CuCd<sub>2</sub>AlTe<sub>4</sub> [I-42m, #121] was studied in LDA, where its volume equals 30 Å³ per atom.